DFT results

Task: estimate the DFT-PBEsol result for the orthorhombic intermetallic MnCo2Ga8 (110) surface in Cmmm (12.8 Å film).
Answer: mean NN distance 2.381 angstrom, vertical distance between the film's topmost and bottommost nuclei 11.52 angstrom and shortest interatomic distance d_min 2.345 angstrom

Q: What does DFT-r2SCAN give for the cubic intermetallic ThIrBi (110) surface in F-43m (4.8 Å film)?
A: The mean NN distance is 2.651 angstrom and the vertical distance between the film's topmost and bottommost nuclei is 3.004 angstrom.

Q: What does DFT-HSE06 give for the trigonal SrRhO6I (11-20) surface in P312 (5.2 Å film)?
A: The mean NN distance is 1.883 angstrom, the vertical distance between the film's topmost and bottommost nuclei is 4.172 angstrom and the shortest interatomic distance d_min is 1.755 angstrom.

Q: What does DFT-r2SCAN give for the rhombohedral intermetallic SrAu2Cu (10-10) surface in R-3m (3.8 Å film)?
A: The mean NN distance is 2.701 angstrom, the vertical distance between the film's topmost and bottommost nuclei is 3.110 angstrom and the shortest interatomic distance d_min is 2.523 angstrom.

Task: estimate the DFT-r2SCAN result for the trigonal HfTaSi2C4 (11-20) surface in P3m1 (6.5 Å film).
Answer: mean NN distance 1.913 angstrom, vertical distance between the film's topmost and bottommost nuclei 5.463 angstrom and shortest interatomic distance d_min 1.791 angstrom

Task: estimate the DFT-r2SCAN result for the monoclinic intermetallic Ir2Ni8Zn (100) surface in C2/m (12.2 Å film).
Answer: mean NN distance 2.459 angstrom, vertical distance between the film's topmost and bottommost nuclei 11.51 angstrom and shortest interatomic distance d_min 2.416 angstrom

Q: What does DFT-r2SCAN give for the monoclinic intermetallic TiPt2Zn2 (100) surface in C2/m (9.2 Å film)?
A: The mean NN distance is 2.567 angstrom, the vertical distance between the film's topmost and bottommost nuclei is 8.304 angstrom and the shortest interatomic distance d_min is 2.465 angstrom.

Q: What does DFT-HSE06 give for the (010) surface of GaAl3P2Sb2 in Cm (10.3 Å film)?
A: The mean NN distance is 2.422 angstrom, the vertical distance between the film's topmost and bottommost nuclei is 8.992 angstrom and the shortest interatomic distance d_min is 2.307 angstrom.

Q: What does DFT-r2SCAN give for the tetragonal intermetallic MgPt5Pd2 (100) surface in I4/mmm (9.7 Å film)?
A: The mean NN distance is 2.718 angstrom, the vertical distance between the film's topmost and bottommost nuclei is 8.088 angstrom and the shortest interatomic distance d_min is 2.677 angstrom.

Task: estimate the DFT-r2SCAN result for the (100) surface of Y4SiGeS2 in I-4m2 (8.5 Å film).
Answer: mean NN distance 2.804 angstrom, vertical distance between the film's topmost and bottommost nuclei 5.864 angstrom and shortest interatomic distance d_min 2.748 angstrom

Q: What does DFT-PBEsol give for a thin (001)-oriented layer of intermetallic NiPt (about 8 Å thick, with Ru for the outermost Ni)?
A: The mean NN distance is 2.608 angstrom, the height difference Δz between the highest and lowest atoms is 5.813 angstrom and the nearest-neighbor distance between a substituted site and the rest of the film is 2.608 angstrom.

Task: estimate the DFT-HSE06 result for the (010) surface of Cs2AgNbS4 in Fddd (7.0 Å film).
Answer: mean NN distance 2.583 angstrom, vertical distance between the film's topmost and bottommost nuclei 5.354 angstrom and shortest interatomic distance d_min 2.262 angstrom

Task: estimate the rVV10 result for a sheet of Sn2InSbTe5 in Cmc21 (2 layers).
Answer: mean NN distance 2.909 angstrom, height difference Δz between the highest and lowest atoms 23.66 angstrom and mean layer spacing 9.909 angstrom

Task: estimate the DFT-r2SCAN result for the monoclinic V6C5 (110) surface in C2/m (12.5 Å film).
Answer: mean NN distance 1.938 angstrom, vertical distance between the film's topmost and bottommost nuclei 11.59 angstrom and shortest interatomic distance d_min 1.881 angstrom

Q: What does DFT-r2SCAN give for the tetragonal Sc4AsS3 (100) surface in I4/mmm (5.2 Å film)?
A: The mean NN distance is 2.597 angstrom, the vertical distance between the film's topmost and bottommost nuclei is 3.376 angstrom and the shortest interatomic distance d_min is 2.566 angstrom.

Task: estimate the DFT-PBEsol result for a thin (111)-oriented layer of intermetallic TiRh3 (about 13 Å thick, with Zn for the outermost Rh).
Answer: mean NN distance 2.540 angstrom, height difference Δz between the highest and lowest atoms 11.12 angstrom and nearest-neighbor distance between a substituted site and the rest of the film 2.676 angstrom

Q: What does DFT-PBEsol give for a thin (10-10)-oriented layer of Pt (platinum) (about 10 Å thick, with Ir for the outermost Pt)?
A: The mean NN distance is 2.684 angstrom, the height difference Δz between the highest and lowest atoms is 6.958 angstrom and the nearest-neighbor distance between a substituted site and the rest of the film is 2.684 angstrom.

Q: What does DFT-r2SCAN give for the tetragonal intermetallic ScPtAg (100) surface in P4/nmm (8.7 Å film)?
A: The mean NN distance is 2.692 angstrom, the vertical distance between the film's topmost and bottommost nuclei is 7.138 angstrom and the shortest interatomic distance d_min is 2.560 angstrom.

Q: What does DFT-r2SCAN give for the tetragonal intermetallic Zr5Ag (101) surface in P4/mmm (12.2 Å film)?
A: The mean NN distance is 3.028 angstrom, the vertical distance between the film's topmost and bottommost nuclei is 11.10 angstrom and the shortest interatomic distance d_min is 2.952 angstrom.

Task: estimate the DFT-r2SCAN result for the (11-20) face of rhombohedral potassium titanium sulfide (KTiS2) in R3m (7.1 Å film).
Answer: mean NN distance 2.536 angstrom, vertical distance between the film's topmost and bottommost nuclei 7.982 angstrom and shortest interatomic distance d_min 2.314 angstrom

Task: estimate the DFT-r2SCAN result for the (101) face of tetragonal hafnium cobalt germanide (HfCoGe2) in P4/nmm (10.4 Å film).
Answer: mean NN distance 2.480 angstrom, vertical distance between the film's topmost and bottommost nuclei 9.899 angstrom and shortest interatomic distance d_min 2.227 angstrom

Q: What does DFT-r2SCAN give for the hexagonal intermetallic CaY2Ag6 (10-10) surface in P6/mmm (7.0 Å film)?
A: The mean NN distance is 2.876 angstrom, the vertical distance between the film's topmost and bottommost nuclei is 4.971 angstrom and the shortest interatomic distance d_min is 2.776 angstrom.

Task: estimate the r²SCAN+D3(BJ) result for a two-dimensional structure of monoclinic hafnium tantalum selenide (Hf3Ta2Se10) in C2/m (2 layers).
Answer: mean NN distance 2.623 angstrom, height difference Δz between the highest and lowest atoms 9.533 angstrom and mean layer spacing 6.239 angstrom

Q: What does DFT-r2SCAN give for the tetragonal intermetallic CrAl8 (001) surface in I4/mmm (7.8 Å film)?
A: The mean NN distance is 2.763 angstrom, the vertical distance between the film's topmost and bottommost nuclei is 6.026 angstrom and the shortest interatomic distance d_min is 2.719 angstrom.